DFT results

When Al2ScZn [F-43m] is calculated with PBEsol (remark: doubtful), the mean Fermi velocity is 6.026 10⁵ m/s. We ran PBEsol on CuAl [Pmmm] (on the lattice of PtAl) (remark: doubtful) and found that its mean Fermi velocity is 8.708 10⁵ m/s.